1. reaction MoH2Cp2(g) + 6 O3(g) → Mo(s) + 8 CO2(g) + 2 CO(g) + 6 H2(g): RPBE//rev-vdW-DF2 (remark: this method missed its lab check, putting depositions too far uphill) electronic reaction energy -42.91 eV, reaction free energy with each gas at 1 bar (200 °C) -49.29 eV, reaction free energy with each gas at 1 bar (300 °C) -50.47 eV, reaction free energy with each gas at 1 bar (400 °C) -51.66 eV